Simulation summary

NbAu3 intermetallic (P6_3/mmc, #194) | HSE | theoretical band gap 0.0 eV
ordered Hg0.5Zn0.5Se0.75Te0.25 (Cm, #8), -1.2% (001) biaxial strain | HSE | theoretical smallest direct gap 0.723 eV
Hf4InB2P (P-6m2, #187), using the Nb4InB2P cell parameters | HSE | theoretical band gap 0.0 eV
lead tin zinc selenide (PbSn2ZnSe4) (Cm, #8) | MACE-MPA-0 (machine-learned potential) | formation energy -0.5 eV/atom
tin silicide (SnSi2) (I4_1/amd, #141) | HSE | theoretical band gap 0.6 eV
ordered Ba0.25Sr0.75PtNi (Pmm2, #25) | LDA (remark: doubtful: it includes the strain energy of another functional's geometry) | formation energy -0.5 eV/atom
NiSi (Pmmn) | PBEsol+DMFT | largest lasting moment of a d shell in the paramagnet 0.030 μB | largest instantaneous moment of a d shell 0.967 μB | mass enhancement of the quasiparticles 1.112
LiSiNO (R3m, #160) | GGA-PBEsol | shear modulus (Hill average) 72.55 GPa | Young's modulus (Hill average) 182.1 GPa | elastic constant C11 349.6 GPa | elastic constant C12 97.88 GPa | elastic constant C13 30.37 GPa